Computed values

compound & space group & system & method & remark & result \\
\hline
Hf8Al2C3N3 & P-3m1 & O substituting for N (site 2 of 2), 1 in 9 & TM & - & density of states within about 0.4 eV of the Fermi level 0.276 states/eV per atom \\
Ni2In3Bi & Fmm2 & - & optPBE-vdW & - & density of states within about 0.4 eV of the Fermi level 0.497 states/eV per atom \\
InNaSb & P1 & tellurium substituting for antimony (Te$_\text{Sb}$) (8-fold site), 1 out of 12 & DFT (PBEsol) & doubtful & substitution energy -0.42 eV \\
TaNb3As2P2 & Cm & - & r2SCAN meta-GGA & - & energy of formation -0.91 eV/atom \\
δ-Pd2Al3 & P-3m1 & Sb substituting for Pd, 1 in 12 & r2SCAN meta-GGA & - & density of states within about 0.4 eV of the Fermi level 0.199 states/eV per atom \\
AlMn & Pmma & (100) surface, t$_{film}$ = 14.9 Å & r2SCAN meta-GGA & - & net moment 1.53 μB/atom \\
Ge$_3$Si$_7$C$_2$ & Cm & boron substituting for carbon (B$_\text{C}$) (next to 2 Ge and 2 Si), 1 out of 6 & PET-OMat-S (machine-learned potential) & - & substitution energy -0.55 eV \\
FrCuO2 & Cmcm & (100) surface, 13.7 Å film & TM & doubtful: it includes the strain energy of another functional's geometry & surface energy 0.25 J/m2 \\
Al$_5$As$_3$Sb$_2$ & Cm & (010) surface, t$_{film}$ = 4.2 Å & PET-OMat-S+D3(BJ) (machine-learned potential) & - & surface energy 0.72 J/m2 \\
Mn$_2$YSi$_2$ & I4/mmm & (100) surface, t$_{film}$ = 7.7 Å & TM & - & work function 4.27 eV \\
Pb$_3$SeTe$_2$ & C2/c & (010) surface, t$_{film}$ = 6.7 Å & PET-OMat-S (machine-learned potential) & - & surface energy 0.45 J/m2 \\
TaHf$_2$Ca$_3$N$_6$ & C2/m & tin substituting for hafnium (Sn$_\text{Hf}$), 1 out of 6 & r²SCAN+SOC & - & density of states within about 0.4 eV of the Fermi level 0.165 states/eV per atom \\
TiAu9 & C2/m & (010) surface, 8.0 Å film & DFT (PBEsol) & - & density of states within about 0.2 eV of the Fermi level 0.608 states/eV per atom \\
AlSc$_2$Ca$_2$Se$_6$ & C2/m & - & HSE06 hybrid DFT & - & volume 24.2 Å³/atom \\
BiRh$_6$Mg$_5$ & Cmmm & (010) surface, t$_{film}$ = 13.2 Å & r2SCAN meta-GGA & - & mean distance to the nearest neighbour 2.670 Å; distance between the film's outermost nuclei 11.41 Å; shortest distance between two atoms 2.620 Å \\
Sr2Zn3InGe4 & P-4m2 & - & PET-OMat-S (machine-learned potential) & - & shear modulus (Hill average) 19.82 GPa; Young's modulus (Hill average) 52.51 GPa; elastic constant C11 63.96 GPa; elastic constant C12 46.62 GPa; elastic constant C13 35.74 GPa; elastic constant C33 86.49 GPa \\